Calculated properties

- hydroxylated α-cristobalite SiO2(101) (single silanols, 4.9 OH/nm²), band of the antisymmetric B-Cl stretch of Cl bonded to B (mixed with the skeletal bend at B bonded to two Cl and O; one mode per cell) at the reacting site after the step O-H* + BCl3 → O-BCl2* + HCl, 1.6 nm² cell: rev-vdW-DF2 (remark: not checked against measurements; the product may have lower forms) IR intensity per cell with the field normal to the surface 35 km/mol
- SiO2/Si(001), Si dangling bond (backed by three Si, a centre of the Pb family) near the interface, 0.9 Å into the Si from interface 1, total charge 0, reaction: Si• + H2 → Si-H + H: HISS (remark: one path at one site in one model; the released atom ends up bonded, not free; the products have a lower arrangement; the same calculation in HSE06 missed its lab check) E_a,rev 0.61 eV, energy of the final state relative to the initial state 0.05 eV
- bilayer of a-Al2O3 on top of a-InGaZn4O7, added Sn atom (bonded to 4 O at 2.09 to 2.44 Å; 6.7 Å into the amorphous InGaZn4O7 from the interface) at Sn on Zn's site with added H (charge +1; 6.2 Å into the amorphous InGaZn4O7 from the interface) in a stack: r2SCAN ΔSCF on HSE06 geometries (remark: atoms' shifts narrowly missed their lab check; one small model of the interface; includes a wider rearrangement of the stack) Sn 3d5/2 core-electron binding energy (CEBE) relative to E_v of amorphous InGaZn4O7, after one-point calibration to experiment 484.66 eV
- Sb2Te3, recoiling Te atom, tetradymite structure, bonded to 3 Sb, 140-atom cell at 0 K, at r2SCAN+rVV10's lattice, kicked about 3° off the line of one of its bonds, away from that neighbour, 86° from pointing at a bonded neighbour, 122° from the c axis, on a line that passes 1.2 Å from the Te atom 3.7 Å ahead, one trajectory after a recoil of 11.9 eV: HSE06 on r2SCAN geometries (remark: not checked against measurements) stored energy of the relaxed damage 2.81 eV
- Cl/Ru(10-10) with 13.1 Cl atoms nm⁻² adsorbed on the originally clean surface, 0.92 nm² cell: r2SCAN+rVV10 (remark: a rebuilt layer, which a real surface needn't reach; r2SCAN+rVV10's magnetism here may be an artefact) mean net Bader charge before modification, lifted surface Ru atoms bonded to 5 added Cl atoms -0.04 e, ⟨q_Bader⟩ after modification, lifted surface Ru bonded to 5 added Cl 1.40 e
- the gas-phase abstraction MoH2(EtCp)2 + H → MoH2(cyclo[C(CHCH3)CHCHCHCH])(EtCp) + H2: PBE0-D3(BJ)//ωB97X-D3(BJ) (remark: the same calculation in ωB97M-V missed its lab check on transition metals' reaction enthalpies) reaction enthalpy ΔH_r (298 K) -59.4 kJ mol⁻¹
- gaseous Ta(OH), name: hydroxotantalum: binary-encounter-Bethe (BEB) theory on G0W0 levels//ωB97X-D3(BJ) (remark: not checked against measurements) total electron-impact ionization cross section at 8 eV 0.774 Å², total electron-impact ionization cross section at 10 eV 2.24 Å², total electron-impact ionization cross section at 12 eV 3.45 Å², total electron-impact ionization cross section at 15 eV 4.92 Å², total electron-impact ionization cross section at 20 eV 6.73 Å², total electron-impact ionization cross section at 30 eV 8.55 Å²
- the reaction CH3OH* → CH3O* + H* on Mo(110) precovered with 8.9 Cl per nm², 1.12 nm² cell: rev-vdW-DF2 (remark: not checked against measurements; the layer rearranges into a higher form than its reference, and a lower one may exist) ΔE_rxn (species adsorbed separately) -0.77 eV
- H loss from adsorbed SiH3CH3 to give SiH2CH3* and H* on the Ni/Si termination of NiSi(111) after preadsorption of 1.7 CH2CHCH2/nm², 1.16 nm² cell: rev-vdW-DF2 (remark: not checked against measurements) ΔE_rxn (species adsorbed separately) -1.18 eV
- adsorbed Si2Cl6 on bare Pd(111), coverage 0.95 per nm², intact: r2SCAN+rVV10 (remark: at best metastable, as a reacted form is lower in r2SCAN+rVV10) shortest Cl(adsorbate)-Pd(surface) bond length 2.75 Å, largest-magnitude change in Si-Si bond length on adsorption (signed) 0.036 Å, largest change in Si-Cl bond length on adsorption 0.017 Å
- amorphous gallium zinc oxide with an atomic Ga:Zn ratio of 1:1, Ga atom (bonded to 4 O; 2.86 Å from the defect) at interstitial H (charge -1; as H on metal; nearest metals Zn at 1.6 Å, Zn at 1.8 Å, Ga at 2.9 Å, Zn at 3.2 Å and Zn at 3.3 Å): r2SCAN (remark: not checked against measurements; a learned potential made the glass; usually not the lowest form at this charge; without the cell's charged background, about 0.2 eV higher per unit of positive charge; with the core hole its sign may differ) initial-state contribution to the Ga 1s binding energy shift from the average over Ga atoms in the defect-free film 0.40 eV, defect-induced initial-state shift in the Ga 1s binding energy of the same atom 0.34 eV
- hydroxyl-terminated α-Al2O3(0001) at a bridging OH coverage of 15.3 nm⁻², adsorbed product of the step O-H* + SiH(NMe2)3 → O-SiH(NMe2)2* + HNMe2, coverage 0.73 per nm²: r2SCAN on r2SCAN+rVV10 geometries (remark: the product may have lower forms) E_vac(with adsorbate) − E_vac(without adsorbate) 0.06 eV
- non-crystalline In–Ga–Zn oxide with [In]:[Ga]:[Zn] = 2:1:1, O atom (bonded to 2 In and 1 Ga; 3.97 Å from the defect) at an O vacancy holding two H (charge 0; as two H on metals; the missing O was bonded to 3 In; nearest metals In at 1.9 Å, In at 2.1 Å, In at 2.3 Å, In at 3.1 Å and Ga at 3.4 Å): r2SCAN (remark: such values missed their lab check; a learned potential made the glass; the sign means little, as η is near 1) oxygen-17 quadrupolar coupling C_Q 3.79 MHz, η_Q 0.90
- the gas-phase reaction Li(C5Me5) → Li + C5Me5: PBE0-D3(BJ) (remark: not checked against measurements) ΔrS(298 K, 1 bar) 137 J/(mol K)
- pre-reactive complex for the protonolysis reaction SnCl2 + H2O2 → Sn(OOH)Cl + HCl in the gas phase, singlet: PW6B95-D3(BJ)//ωB97X-D3(BJ) (remark: not checked against measurements) relative enthalpy at 298 K (vs. separated reactants) -62.9 kJ mol⁻¹
- hafnium metal in P63/mmc, bound vacancy–carbon pair, vacancies in equilibrium, under 1 bar each of CH4 and H2, if no compound forms: RPBE on rescaled r2SCAN geometries (remark: not checked against measurements; a site further from the vacancy may bind it more) log₁₀ c_eq (dissolved C atoms per host atom, T = 100 °C) -14.2, log₁₀ c_eq (dissolved C atoms per host atom, T = 400 °C) -5.2
- complexation reaction [MoO2(C6H5O2)2] + C6H6O2 ⇌ [MoO(C6H4O2)(C6H5O2)2] + H2O in aqueous medium, ligand, in any protonation state: catecholate: ωB97M-V/C-PCM//B3LYP-D4 with no outer waters (remark: not checked against measurements, and ωB97M-V/SMD's mean absolute error on binding constants is 9.3 log units) decadic logarithm of K_eq at 25 °C -1.9
- diamond-cubic Ge in Fd-3m, N on Ge's site next to Si on Ge's site, at the measured lattice, charge 0, spin 1/2, about Cs symmetry, nucleus: Ge with 3 Ge at 2.44 to 2.45 Å, with the most spin: r2SCAN on HSE06 geometries (remark: the isotropic part lacks core polarization) isotropic component of the germanium-73 hyperfine tensor -141 MHz, uniaxial part (A∥ − A_iso)/2 of the Ge-73 hyperfine tensor -22.5 MHz
- rutile (titanium(IV) oxide), Os_Ti, net spin 1 μB at charge +3 and 2 μB at charge +2: HSE06 (remark: depends on the cell's size; such values missed their lab check) FWHM at 0 K of the luminescence from electron capture by a centre of charge +3 0.47 eV
- aqueous cleavage of the Ge-H bond of GeH3-H by F⁻ with NH4⁺, 3 further explicit waters, etchant at 1 mol/L, its parts already together, direct path with no adduct: ωB97M-V/C-PCM//B3LYP-D4 (remark: this method missed its lab check; ωB97M-V's barriers for Ge and SiGe are far above those from measured etch rates) Gibbs energy of activation at 25 °C taken as the largest increase from the reactants or any preceding minimum 149.3 kJ mol⁻¹, log10 k (Eyring, per bond, k in s⁻¹, 25 °C, 1 M preassociated etchant) -13.4
- non-crystalline In–Ga–Zn oxide with [In]:[Ga]:[Zn] = 3:1:2, O atom (bonded to 1 In, 1 Ga and 2 Zn; 2.72 Å from the defect) at an O vacancy holding one H (charge -1; as H on metal; the missing O was bonded to 3 In and 1 Ga; nearest metals In at 2.0 Å, Ga at 2.1 Å, In at 2.2 Å, In at 2.2 Å and Zn at 3.3 Å): r2SCAN (remark: not checked against measurements; a learned potential made the glass; it may ionize in a larger cell; metals trap two of the electrons, and in HSE06 such forms are almost never as stable as charge +1; without the cell's charged background, about 0.2 eV higher per unit of positive charge; with the core hole its sign may differ) initial-state contribution to the O 1s binding energy shift from the average over O atoms in the defect-free film 0.51 eV, defect-induced initial-state shift in the O 1s binding energy of the same atom -0.07 eV
- the gas-phase abstraction AlH(CH3)2 + O → AlH(CH2)(CH3) + OH: r2SCAN-D4//ωB97X-D3(BJ) (remark: the same calculation in ωB97M-V missed its lab check on activation energies; the saddle lies below the separated products) activation enthalpy at 298 K relative to the separated reactants on the triplet surface -152.7 kJ mol⁻¹
- reaction Rh(CH2CHCH2)3(g) + AlH(CH3)2(g) → RhAl(s) + 11/3 CH3CHCH2(g): ωB97M-V with measured sublimation enthalpies and rev-vdW-DF2's formation energy of the solid (remark: this method missed its lab check) change in enthalpy on reaction, ΔH, at 298 K -4.44 eV
- amorphous indium zinc oxide with an atomic In:Zn ratio of 1:5, O atom (bonded to 4 Zn at 1.96 to 2.08 Å) (the lower in coupling of 2 such), defect-free, quenched sample 5: HSE06 on r2SCAN geometries (remark: such values missed their lab check; a learned potential made the glass) oxygen-17 quadrupolar coupling C_Q -3.55 MHz
- non-crystalline In–Ga–Zn oxide with [In]:[Ga]:[Zn] = 3:2:1, Ga atom (bonded to 5 O; 3.35 Å from the defect) at an O vacancy holding two H (charge 0; as two H on metals; the missing O was bonded to 2 In, 1 Ga and 1 Zn; nearest metals Zn at 1.7 Å, Ga at 2.0 Å, In at 2.8 Å, In at 2.8 Å and In at 3.2 Å): r2SCAN (remark: not checked against measurements; a learned potential made the glass; includes a lasting rearrangement of the glass; with the core hole its sign may differ) initial-state contribution to the Ga 1s binding energy shift from the average over Ga atoms in the defect-free film -0.04 eV, defect-induced initial-state shift in the Ga 1s binding energy of the same atom -0.14 eV
- Al(CH3)2(Cp)(ads) → Al(CH3)2(ads) + Cp(ads) on CoAl(110) with Al/Co termination: r2SCAN+rVV10//rev-vdW-DF2 (remark: the same calculation in rev-vdW-DF2 missed its lab check; an adsorbate's ring lies on the surface, and has nearly left its metal; a lower path, on which other bonds change too, may exist; the slab's lower magnetic state isn't used; further bonds break past the saddle) reaction barrier measured from the adsorbed reactant 0.20 eV
- fluorinated silica glass (SiOF) at 7 at.% F (simulated as Si36F8O68), reaction Si-O + HBr → Si-Br + H-O of one molecule with one Si-O bond, at one 1.62 Å bond picked as typical, with the attacked Si bonded to 4 O, and the leaving O to 2 Si at an angle of 142° to the bond, at the transition state: r2SCAN+rVV10 (remark: the glass is a bond-switching model; the highest of 2 saddles) attacked-Si Bader charge 3.24 e, q_Bader(leaving O) -1.55 e, q_Bader(Br of the molecule) -0.57 e, Bader charge q(H) of the transferred atom 0.56 e
- Al3GaP4 in P-43m, Gd_Ga, an ordered alloy, with the pure elements as reservoirs: HSE06 (remark: the guest's 4f shell is frozen; not checked against measurements) E_form (E_F at midgap) -0.28 eV, energetically most favorable charge state, Fermi level halfway between VBM and CBM 0.00 e, formation energy in the 0 charge state with the Fermi level at the valence band maximum -0.28 eV
- bare AlN(10-10), ordered monolayer of the sulfonic acid C6H6O3S (R-SO3H → RSO3* + H*, R = phenyl, H* on a surface anion), 4.32 molecules per nm², 2 per cell: rev-vdW-DF2 (remark: this kind of calculation missed its lab check; such changes were mostly too negative) work function change upon coating (vacuum level shift, no band bending) -1.44 eV
- YF3(010) surface, ligand transfer F* + Sn(acac)2 → acac* + SnF(acac), which hands acac to a top Y atom (originally bonded to 8 F), 1.66 nm² cell: transition-state theory on r2SCAN+rVV10 (remark: this method missed its lab check on barriers; a lower path may exist; the products lie above the transition state) base-10 logarithm of the forward rate constant in s⁻¹ at 150 °C, with an intermediate as the initial state 7.4, base-10 logarithm of the forward rate constant in s⁻¹ at 250 °C, with an intermediate as the initial state 8.4, base-10 logarithm of the forward rate constant in s⁻¹ at 350 °C, with an intermediate as the initial state 9.1
- hafnium zirconate in Pc, W_Hf–H_i complex, net spin 1 μB at charge 0 and 2 μB at charge -1, in a metastable form at charge 0: r2SCAN (remark: the host also self-traps holes; such barriers missed their lab check, and real ones can be far lower) height of the crossing point above the initial-state minimum in the configuration coordinate diagram, hole capture at q = -1 1.54 eV, Marcus activation energy for hole capture by the defect in charge state -1 1.24 eV
- elemental tantalum in P42/mnm, S_i, most stable site, S next to 7 Ta: r2SCAN shortest sulfur-tantalum distance 2.23 Å, separation of the sulfur atom from the closest ideal S-neighboring tantalum lattice site 1.65 Å